Simulation summary

With vdW-DF2, we obtain for a Cd-on-Mg substitution (next to 4 Mg and 4 Zr) in cubic intermetallic Mg2ZrRh in F-43m (substitution level 1/16) (remark: doubtful: it includes the strain energy of another functional's geometry) an energy of substitution of -0.12 eV. Calculations on a C-on-B substitution in orthorhombic tungsten nickel boride W2NiB2 in Immm (substitution level 1/14) with SOGGA11 (remark: doubtful: it includes the strain energy of another functional's geometry) yield an energy of substitution of 1.72 eV. With DFT (PBEsol), we obtain for a Nb-on-Ti substitution in orthorhombic titanium tungsten silicide TiWSi in Pnma (substitution level 1/8) an energy of substitution of 0.41 eV. Calculations on a W-on-Ta substitution (next to 6 N) in orthorhombic C1 N5 Nb4 Ta2 in Pmm2 (substitution level 1/8) with TM (remark: doubtful: it includes the strain energy of another functional's geometry) yield an energy of substitution of 1.38 eV.